Simulation summary

DFT-r2SCAN run on Co3Pd [P-6m2] finished: magnetization M = 1.43 μB/atom
DFT (LDA) run on CuAgSn2Zn2Mn2Se8 [C2] finished: magnetization M = 0.54 μB/atom
DFT-r2SCAN run on Pb2FeBiO6 [C2/m], (0 1 0) slab, film 11.3 angstroms in thickness (remark: not the ground state) finished: magnetization M = 0.30 μB/atom
DFT-r2SCAN run on manganese aluminum [Pm-3m], (1 1 0) slab, film 10.3 angstroms in thickness finished: magnetization M = 1.72 μB/atom
DFT-HSE06 run on FePt2Zn [P4/mmm], (1 1 0) slab, film 5.9 angstroms in thickness finished: magnetization M = 0.96 μB/atom
DFT-PBEsol run on VNi6Ge6 [P6/mmm] finished: magnetization M = 0.15 μB/atom
DFT-PBEsol run on MnCo2Ga3 [P4/mmm] finished: magnetization M = 0.39 μB/atom
r2SCAN+rVV10 run on BaTiNiAs2 [I-4m2], (1 0 0) slab, film 10.0 angstroms in thickness finished: magnetization M = 0.13 μB/atom
DFT-HSE06 run on Zr4CoAg [P4/mmm] finished: magnetization M = 0.21 μB/atom
DFT-r2SCAN run on Fe6Co2N, (101)-cut slab, slab thickness of about 8 Å, indexed in the ordered cell, Co atoms nearest the surface replaced with Cu finished: magnetization M = 2.09 μB/atom
HSE03 run on Pd3Ni [I4/mmm], (100) surface, 3.8 Å film (remark: doubtful: the cells may be in different spin or electronic states, so their differences needn't come from the stated change) finished: magnetization M = 0.51 μB/atom
DFT-r2SCAN run on Ba2PrSbO6 [R-3], (10-10) slab, film 3.5 angstroms in thickness finished: magnetization M = 0.20 μB/atom
DFT-HSE06 run on MnNi2 [I41/amd], (0 0 1) slab, film 16.2 angstroms in thickness finished: magnetization M = 1.77 μB/atom
mBEEF run on CaMnSb2 [P4/nmm], (1 0 0) slab, film 8.6 angstroms in thickness (remark: not the ground state) finished: magnetization M = 0.81 μB/atom
optB88-vdW run on Sr2MnO3F [P4/nmm], (1 0 0) slab, film 5.7 angstroms in thickness (remark: not the ground state) finished: magnetization M = 0.57 μB/atom
DFT-PBEsol run on RbCrSe2 [P-3m1], (11-20) slab, film 7.6 angstroms in thickness finished: magnetization M = 0.75 μB/atom
DFT-r2SCAN run on RhNi3 [Pm-3m], (1 1 1) slab, film 6.2 angstroms in thickness (remark: doubtful) finished: magnetization M = 0.92 μB/atom
HSE12s run on CrNbCN [R3m] finished: magnetization M = 0.50 μB/atom
DFT-r2SCAN run on FeCoAl2 [Fm-3m], (110) surface, 4.0 Å film finished: magnetization M = 0.97 μB/atom
MGGAC run on USb [Pm-3m], (110) surface, 10.4 Å film finished: magnetization M = 1.51 μB/atom
N12 run on Co3PdNi6 [P21/m] finished: magnetization M = 0.87 μB/atom
DFT-PBEsol run on Co6Pd [R-3m], (11-20) slab, film 5.0 angstroms in thickness finished: magnetization M = 1.54 μB/atom
DFT-PBEsol run on ScFe4As2 [P42/mnm], (1 0 0) slab, film 3.5 angstroms in thickness finished: magnetization M = 1.11 μB/atom
DFT-PBEsol run on InMnF3 [Ama2] (remark: not the ground state; doubtful: it relaxed to a cell whose proportions differ from the given one's by over 8%) finished: magnetization M = 1.00 μB/atom